{"formula": "Mg-doped antipolar orthorhombic Pbca Hf₀.₅Zr₀.₅O₂ with 6.25% Mg on the cation sites and 3.12% charge-compensating O vacancies on the O sites", "case": "epitaxially strained to the (001) plane of the polar phase at +2% biaxial strain, in its own lowest-energy orientation, single Hf₁₅Zr₁₅Mg₂O₆₂ SQS", "xc": "GGA-PBEsol", "remark": "not checked against measurements", "energy relative to the polar orthorhombic Pca2_1 film [meV per formula unit]": -19.5}
{"formula": "a-SiO₂ surface, OH coverage 4.1 nm⁻²", "case": "reaction O-H* + O-Fe(C5H5)* → (O)2Fe* + CpH (later ligand exchange; following O-H* + FeCp2 → O-Fe(C5H5)* + CpH; the grafted Fe is bonded to one O and one OH of the surface), surface cell area 1.45 nm²", "xc": "RPBE//r2SCAN+rVV10", "remark": "not checked against measurements; one patch of a glass that a learned potential made", "ΔE_rxn (separated products, best site found) [eV]": 0.81}
{"formula": "titanium monosilicide (TiSi)", "sg": "#62", "case": "Ni diffusing by the vacancy mechanism, Si-site substitution plus Si vacancy, b < c < a cell convention, element-rich limits at the elemental phases or spontaneous vacancy onset, ignoring other compounds", "xc": "RPBE on r2SCAN geometries", "remark": "the same calculation in r2SCAN missed its lab check; an upper bound; diffusion in real samples may be far faster", "activation energy of diffusion with equilibrium vacancies, Ti-rich [eV]": 3.63, "activation energy of diffusion with equilibrium vacancies, Si-rich [eV]": 5.11}
{"formula": "hydroxylated wurtzite ZnO(0001), with 5.6 bridging OH per nm²", "case": "ordered monolayer of the aminosilane C22H49NSi (O-H* + R-SiMe2(NMe2) → O-SiMe2R* + HNMe2, R = octadecyl), 2-molecule cell, 2.22 molecules/nm²", "xc": "BEEF-vdW on rev-vdW-DF2 geometries", "remark": "not checked against measurements; the polar slab has an unscreened field", "average reaction energy per adsorbate (uncoated surface and gas as reference, negative = favourable) [eV]": -1.85}
{"formula": "gaseous AsCl2(NiPr2)", "case": "name: dichloro(diisopropylamino)arsine", "xc": "ωB97X-D3(BJ)", "zero point energy (ZPE) [eV]": 5.433}
{"formula": "aqueous conversion of [Pb(C4H3O6)(H2O)]⁻ (distorted seesaw, singlet, ligand bound by 1 alcohol O, 1 alcohol OH and 1 carboxyl O, protonated at coordinated alcohol O) to [Pb(C4H4O6)(OH)]⁻ (trigonal pyramidal, singlet, ligand bound by 2 carboxyl O, protonated at alcohol O ×2)", "case": "balanced by liquid water; ligand, in any protonation state: L-tartrate", "xc": "r2SCAN-D4/SMD//B3LYP-D4 with no outer waters", "remark": "not checked against measurements", "ΔG⦵ at 25 °C [kJ mol⁻¹]": 15.8}
{"formula": "unmodified RuO₂ (110) surface", "case": "ordered monolayer of the amine C4H11N (R-NH2 → RNH2*, R = butyl), 2-molecule cell, 5.1 molecules/nm²", "xc": "BEEF-vdW on rev-vdW-DF2 geometries", "remark": "this kind of calculation missed its lab check; r2SCAN+rVV10's magnetism here may be an artefact; such changes were mostly too negative; without spin, though the layer may be magnetic", "work function change upon coating [eV]": -2.77}
{"formula": "fluorinated (-111) surface of monoclinic HfO₂ with 18.3 F atoms per nm²", "case": "C atom (bonded to 2 F and C; one of 2 alike) of intact adsorbed hexafluorobutadiene, at a coverage of 0.76/nm²", "xc": "PBEsol ΔSCF on r2SCAN+rVV10 geometries", "remark": "not checked against measurements; the surface is metastable, as it has a lower form", "ΔEB(C 1s) relative to C coordinated by 2 F and one C in C₄F₆ gas [eV]": -0.51}
{"formula": "gas-phase dissociative ionization e⁻ + SbCl2(OiPr) → SbCl(OiPr)⁺ + Cl + 2 e⁻", "xc": "r2SCAN-D4//ωB97X-D3(BJ)", "remark": "not checked against measurements", "thermodynamic energy threshold E_thr at 0 K [eV]": 10.98}
{"formula": "IrH(PF₃)₄* → IrH(PF₃)₃* + PF₃* on CO/Ir(111) (CO precoverage = 5.6 nm⁻²)", "case": "1.61 nm² surface supercell", "xc": "RPBE//rev-vdW-DF2", "remark": "no saddle was found on the path", "proposed-path peak energy vs. separately adsorbed products [eV]": 3.37, "maximum energy along the proposed reaction path, relative to the gas-phase reactant [eV]": 3.38}
{"formula": "amorphous InGaZnO4", "case": "Ga atom (bonded to 4 O; 3.91 Å from the defect) at an O vacancy holding one H (charge -1; as H on metal; the missing O was bonded to 1 In, 2 Ga and 1 Zn; nearest metals Zn at 1.9 Å, Ga at 1.9 Å, In at 2.5 Å, Ga at 2.9 Å and Ga at 3.1 Å)", "xc": "r²SCAN", "remark": "such values missed their lab check; a learned potential made the glass; it may ionize in a larger cell; metals trap two of the electrons, and in HSE06 such forms are almost never as stable as charge +1; includes a lasting rearrangement of the glass", "⁷¹Ga quadrupole coupling C_Q (eQV_zz/h) [MHz]": 12.3, "quadrupole asymmetry parameter η": 0.58}
{"formula": "bare (111)-oriented copper surface", "case": "surface Cu atom (bonded to 6 Cu, and to 2 O of the adsorbate; 1.0 Å above the adsorbate-free surface's top heavy atom) beside the adsorbed product of the step O2 → O* + O* (O2 dissociates at its O-O bond), at a coverage of 1.14/nm²", "xc": "r2SCAN ΔSCF on r2SCAN+rVV10 geometries", "remark": "the product may have lower forms", "Cu 2p3/2 BE (vs. EF, one-point calibration to experiment) [eV]": 932.16, "binding energy offset of the copper 2p3/2 photoemission peak from the substrate's own peak [eV]": -0.64, "Cu 2p3/2 XPS shift due to initial-state effects, measured from the substrate's own peak [eV]": -0.33, "final-state (screening) contribution to the Cu 2p3/2 binding energy shift from the substrate line [eV]": -0.31}
{"formula": "nitrided GeO2 on Ge(001)", "case": "Ge dangling bond (backed by three O) with P in place of the Ge (charge 0; 5.1 Å into the amorphous GeO2 from the interface; nearest its centre are P at 0.0 Å, O at 1.6 Å and O at 1.6 Å) in a stack", "xc": "PBEsol on HSE06 geometries", "remark": "atoms' shifts narrowly missed their lab check; one small model of the interface", "defect-induced ΔEB(O 1s) (initial state, averaged over 3 atoms 1.6 Å from the defect center) [eV]": 0.27, "initial-state Ge 2p BE with the defect minus that without it, for one atom 2.9 Å from the defect center [eV]": 0.16, "initial-state Ge 2p BE with the defect minus that without it, for one atom 3.0 Å from the defect center [eV]": 0.17, "initial-state O 1s BE with the defect minus that without it, for one atom 3.1 Å from the defect center [eV]": -0.02, "initial-state Ge 2p BE with the defect minus that without it, for one atom 3.2 Å from the defect center [eV]": 0.16, "defect-induced ΔEB(O 1s) (initial state, one atom 3.3 Å from the defect center, lower of 2 distinct values there) [eV]": -0.04}
{"formula": "wurtzite GaN", "sg": "P63mc", "case": "Ca on Ga's site next to Mg on Ga's site, charge 0, spin 1, about C1 symmetry, nucleus: Ga with 4 N at 1.92 to 1.95 Å, 1.93 Å from the atom with the most spin", "xc": "HSE", "remark": "the isotropic part lacks core polarization", "isotropic hyperfine parameter a(⁶⁹Ga) [MHz]": -51.2, "b(⁶⁹Ga) (axial hf term, A∥ = a + 2b) [MHz]": 0.60}
{"formula": "wet-chemical scission of the organosilicate low-k model compound Si(OH)F₂–CH₃ at its Si–C bond by two molecules of HF in aqueous medium", "case": "3 more H2O in the explicit shell, preassociated etchant at 1 mol/L, a further (second) alternative to the lowest route, associative", "xc": "LC-ωPBE-D3(BJ)/SMD//B3LYP-D4", "remark": "this method missed its lab check", "overall free-energy barrier ΔG‡ (25 °C, largest climb from the reactants or any earlier minimum) [kJ mol⁻¹]": 151.2}
{"formula": "zinc-blende GaAs", "sg": "F-43m", "case": "Sn on Ga's site next to a vacancy of As, charge +1, spin 1/2, about Cs symmetry, nucleus: As with 4 Ga at 2.44 to 2.48 Å, 2.48 Å from the atom with the most spin, mean of 2 alike", "xc": "HSE", "remark": "this charge is never the stable one", "net unpaired spin inside the atomic Voronoi polyhedron [electrons]": 0.058, "site-projected net spin of s character (PAW sphere) [electrons]": 0.005, "atomic p spin population ρp (PAW sphere) [electrons]": 0.023, "d-orbital spin population in the atom's PAW sphere [electrons]": 0.002}
{"formula": "an Al vacancy near the interface of Si3N4 on the polar faces of Al0.25Ga0.75N", "case": "3.2 Å into the Al0.25Ga0.75N from interface 1, the metal face, (0001), of Al0.25Ga0.75N against Si3N4, at a site bonded to 4 N", "xc": "HSE", "remark": "one site in one model; the defect moves or rebonds away from this site; this method missed its lab check", "defect level (-1/-2) above EV of a-Si₃N₄ [eV]": 1.04, "depth of the (-1/-2) defect level below the conduction band edge of amorphous Si₃N₄ [eV]": 3.40}
{"formula": "reaction Ru(dmpd)2* → Ru(dmpd)* + dmpd* on Ru(0001) precovered with 3.8 NH per nm²", "case": "1.59 nm² cell, dmpd: 2,4-dimethylpentadienyl", "xc": "harmonic transition-state theory on rev-vdW-DF2", "remark": "this method missed its lab check on clean surfaces' barriers; the path may rise further; only an estimate, as no saddle converged; may be too fast, as any rise to the separated fragments isn't counted", "decadic logarithm of the forward rate coefficient in s⁻¹ at 200 °C": 8.5, "decadic logarithm of the forward rate coefficient in s⁻¹ at 300 °C": 9.1, "decadic logarithm of the forward rate coefficient in s⁻¹ at 400 °C": 9.6}
{"formula": "zinc-blende silicon carbide", "case": "point defect B(Si)", "xc": "r²SCAN", "no. of unpaired e⁻ (charge 0)": 1, "no. of unpaired e⁻ (charge -1)": 0.0}
{"formula": "Y₂Si₂O₇ (amorphous)", "case": "reaction Si-O + HF → Si-F + H-O of one molecule with one Si-O bond, attack on Si bonded to 4 O, cleaving one typical 1.67 Å bond to O that bridges 2 Si at 123°", "xc": "r2SCAN+rVV10", "remark": "a learned potential made the glass; other bonds change too", "zero-point energy correction to the reaction energy (relative to the free gas and the empty glass) [eV]": 0.12}
{"formula": "gaseous Hf(OMe)4(OMe2)", "case": "name: (dimethyl ether)tetramethoxohafnium", "xc": "G0W0@ωB97X-D3(BJ)//ωB97X-D3(BJ)", "remark": "not checked against measurements", "binding energy of the occupied level numbered 13 from the HOMO, degenerate sets counted once [eV]": 15.2, "binding energy of the occupied level numbered 14 from the HOMO, degenerate sets counted once [eV]": 16.8, "binding energy of the occupied level numbered 15 from the HOMO, degenerate sets counted once [eV]": 17.0, "binding energy of the occupied level numbered 16 from the HOMO, degenerate sets counted once [eV]": 21.4, "binding energy of the occupied level numbered 17 from the HOMO, degenerate sets counted once [eV]": 21.8, "binding energy of the occupied level numbered 18 from the HOMO, degenerate sets counted once [eV]": 23.9}
{"formula": "zeta-niobia", "case": "point defect Er(Nb), under the most favourable growth conditions for the dopant, Δμ_Er = -8.89 eV and Δμ_Nb = -7.36 eV relative to the elemental phases", "xc": "r2SCAN with HSE06 band edges", "remark": "the guest's 4f shell is frozen; not checked against measurements", "formation energy in the 0 charge state with the Fermi level at the valence band maximum [eV]": 3.80, "formation energy in the -2 charge state with the Fermi level at the valence band maximum [eV]": 6.68, "defect formation enthalpy with the Fermi energy at midgap [eV]": 2.62}
{"formula": "amorphous indium gallium zinc oxide with an atomic ratio of In:Ga:Zn = 5:1:6", "case": "O atom (bonded to 3 In and 1 Zn; 3.22 Å from the defect) at interstitial H (charge +1; as a hydroxyl; nearest metals Zn at 2.4 Å, In at 2.5 Å, In at 2.6 Å, In at 2.7 Å and In at 3.0 Å)", "xc": "r²SCAN", "remark": "not checked against measurements; a learned potential made the glass; the structure isn't a minimum in HSE06; without the cell's charged background, about 0.2 eV higher per unit of positive charge; with the core hole its sign may differ", "initial-state O 1s core-level binding energy shift relative to the O average in the defect-free film [eV]": 0.15, "O 1s binding energy shift without final-state effects, relative to the same atom in the absence of the defect [eV]": 0.08}
{"formula": "a-In-Ga-O (cation ratio In:Ga = 3:1)", "case": "In atom (bonded to 5 O; to 6 O without the defect; 2.66 Å from the defect) at an O vacancy (charge 0; the missing O was bonded to 3 In and 1 Ga; nearest metals In at 1.7 Å, In at 2.0 Å, Ga at 2.4 Å, In at 2.7 Å and In at 3.6 Å)", "xc": "r²SCAN", "remark": "not checked against measurements; a learned potential made the glass; with the core hole its sign may differ", "initial-state In 1s core-level binding energy shift relative to the In average in the defect-free film [eV]": 0.37, "In 1s binding energy shift without final-state effects, relative to the same atom in the absence of the defect [eV]": -0.02}
{"formula": "amorphous indium gallium zinc oxide with an atomic ratio of In:Ga:Zn = 1:4:1", "case": "Ga atom (bonded to 4 O at 1.84 to 1.88 Å), defect-free, melt-quenched sample 4", "xc": "HSE06 on r2SCAN geometries", "remark": "such values missed their lab check; a learned potential made the glass", "⁷¹Ga quadrupole coupling C_Q (eQV_zz/h) [MHz]": -16.4}
{"formula": "a-In-Zn-O (cation ratio In:Zn = 5:1)", "case": "H atom (neighbours In at 1.87 Å (which has 5 O), In at 1.94 Å (5 O), In at 2.33 Å (5 O); nearest O at 2.37 and 2.40 Å) at interstitial H (charge -1; as H on metal; nearest metals In at 1.9 Å, In at 1.9 Å, In at 2.3 Å, In at 3.0 Å and Zn at 3.6 Å)", "xc": "LAK on r2SCAN geometries", "remark": "such values missed their lab check, which had only other elements; a learned potential made the glass; usually not the lowest form at this charge", "nuclear quadrupole coupling constant C_Q of ²H [MHz]": -0.040, "quadrupole asymmetry parameter η": 0.74}
{"formula": "N₃Nb₄", "sg": "#139", "case": "point defect Ge(N), energetically preferred site among the inequivalent ones", "xc": "PBEsol on r2SCAN geometries", "remark": "not checked against measurements", "Ge impurity formation energy, referenced to bulk Ge and N₂ [eV]": 6.02}
{"formula": "a-Ga-Zn-O (cation ratio Ga:Zn = 1:2)", "case": "O atom (neighbours Zn at 1.87 Å (which has 4 O), Zn at 1.88 Å (4 O), Zn at 1.93 Å (4 O); 2.84 Å from the defect) at an O vacancy with one H 3.9 Å away (charge -1; as H on metal; the missing O was bonded to 4 Zn; the metals nearest to the vacant site are Zn at 1.6 Å, Zn at 1.8 Å, Zn at 1.9 Å, Zn at 2.1 Å and Zn at 2.9 Å)", "xc": "r²SCAN", "remark": "such values missed their lab check; a learned potential made the glass; it may ionize in a larger cell; metals trap two of the electrons, and in HSE06 such forms are almost never as stable as charge +1", "C_Q(¹⁷O) [MHz]": 4.36, "quadrupole asymmetry parameter η": 0.58}
{"formula": "the reaction Si2H6* → 2 SiH3* on Si-terminated NiSi2(111) precovered with 5.2 CH2CHCH2 per nm²", "case": "1.15 nm² cell", "xc": "harmonic transition-state theory on r2SCAN+rVV10//rev-vdW-DF2", "remark": "the same calculation in rev-vdW-DF2 missed its lab check on clean surfaces' barriers; the layer has a lower arrangement that the search missed; the surface itself rearranges; counts from the reactant's rearranged layer; the search may have missed a lower arrangement of the layer; no saddle, and the path may rise further", "log10(sr) at 300 °C, with sr the reactive sticking coefficient without blocking by the layer": -22.7}
{"formula": "gaseous Fe(CO)5", "case": "name: pentacarbonyliron", "xc": "ωB97M-V//ωB97X-D3(BJ)", "remark": "not checked against measurements", "VDE (fragmented anion, loosely held together) [eV]": 2.70}
{"formula": "β-Si₃N₄(0001) surface with 6.0 NH₂ and 6.0 NH groups per nm²", "case": "C atom (in C6H18N3Zr; bonded to 3 H and N; one of 2 alike) of the adsorbed product of the step N-Zr(NEtMe)3* + NH3 → N-Zr(NH2)(NEtMe)2* + HNEtMe (earlier: Zr(NEtMe)4 binds at N-H and loses NEtMe as HNEtMe), at a coverage of 0.67/nm²", "xc": "PBEsol ΔSCF on r2SCAN+rVV10 geometries", "remark": "not checked against measurements; the product may have lower forms", "shift in C 1s binding energy from C bonded to 3 H and N in gas-phase Zr(NEtMe)4 (mean over 4 atoms) [eV]": -1.50}
{"formula": "gas-phase oxidative addition Rh(EtCp) + H2O → RhH(EtCp)(OH)", "xc": "ωB97X-D3(BJ)", "Δ‡S at 298 K and 1 bar (triplet path, vs. separated reactants) [J/(mol K)]": -145.9, "ΔE_ZPE (triplet TS minus separated reactants) [kJ mol⁻¹]": -4.8}